Computed values

When a phosphorus-on-carbon substitution (PC) in C7 Y4 (P21/c, #14) (atomic position 4e: 0.21, 0.12, 0.95) is calculated with r²SCAN with HSE06 band edges, the transition level above valence band (+1/0) is 1.17 eV and the transition level below conduction band (+1/0) is 0.01 eV.
When an indium-on-zinc substitution (InZn) in 8H-ZnS (Wyckoff site 2b, x = 1/3, y = 2/3, z = 0.75) is calculated with DD-RSH-CAM (remark: further charges may be stable), the transition level above valence band (+1/-1) is 3.66 eV and the transition level below conduction band (+1/-1) is 0.44 eV.
When Cl on O's site in Bi2SiO5 (Cmc21) (site 8b at 0.25 0.49 0.22) is calculated with r²SCAN with HSE06 band edges (remark: further charges may be stable), the transition level above valence band (+1/0) is 3.82 eV and the transition level below conduction band (+1/0) is 0.20 eV.
When a lithium-on-calcium substitution (LiCa) in Al2 Ca1 O4 (P21/m, #11) is calculated with r²SCAN with HSE06 band edges (remark: further charges may be stable), the transition level above valence band (0/-1) is 1.33 eV and the transition level below conduction band (0/-1) is 5.55 eV.
When an aluminum-on-beryllium substitution (AlBe) in Be1 S5 Zn4 (I-4m2, #119) is calculated with hybrid DFT (HSE06), the transition level above valence band (+1/-1) is 3.55 eV and the transition level below conduction band (+1/-1) is 0.20 eV.
We ran PBE0 on Si on Sc's site in cubic Sc2O3 (Ia-3) and found that its transition level above valence band (+1/-1) is 5.47 eV.
We ran DD-RSH-CAM on a sulfur vacancy (VS) in Al2 Cu2 S1 Se3 (C2, #5) and found that its transition level above valence band (+2/0) is 0.84 eV, its transition level below conduction band (+2/0) is 2.36 eV, its transition level above valence band (0/-1) is 2.22 eV, its transition level below conduction band (0/-1) is 0.99 eV, its transition level above valence band (-1/-2) is 2.80 eV and its transition level below conduction band (-1/-2) is 0.41 eV.
We ran r²SCAN+rVV10 with HSE06 band edges on a magnesium-on-copper substitution (Mg_Cu) in Cu6 Nb1 Te8 V1 (P-42m, #111) (2f site at (0.5, 0, 0.5)) and found that its transition level above valence band (+1/0) is 0.50 eV, its transition level below conduction band (+1/0) is 0.85 eV, its transition level above valence band (0/-1) is 0.85 eV and its transition level below conduction band (0/-1) is 0.50 eV.
We ran hybrid DFT (HSE06) on a pair made of a silicon-on-gallium substitution and an indium vacancy (SiGa–VIn) in Ga1 In1 O4 Zn1 (P2/m, #10) (modeled as an ordered alloy) (remark: Si_Ga–v_In can rearrange into a lower defect) and found that its transition level above valence band (-1/-2) is 1.22 eV and its transition level below conduction band (-1/-2) is 1.76 eV.
When interstitial hydrogen (H_i) in cryolite-type Na3ScF6 is calculated with hybrid DFT (HSE06), the transition level above valence band (+1/-1) is 6.56 eV and the transition level below conduction band (+1/-1) is 2.77 eV.
We ran hybrid DFT (HSE06) on interstitial hydrogen (H_i) in Al2 Cu2 S3 Te1 (C2, #5) (remark: further charges may be stable) and found that its transition level above valence band (+1/-1) is 0.93 eV and its transition level below conduction band (+1/-1) is 1.45 eV.
We ran r²SCAN with HSE06 band edges on a vanadium-on-thulium substitution in O2 Rb1 Tm1 (R-3m, #166) (remark: 4f levels left out) and found that its transition level above valence band (+2/+1) is 2.09 eV, its transition level below conduction band (+2/+1) is 3.06 eV, its transition level above valence band (+1/0) is 2.86 eV, its transition level below conduction band (+1/0) is 2.30 eV, its transition level above valence band (0/-1) is 3.85 eV and its transition level below conduction band (0/-1) is 1.30 eV.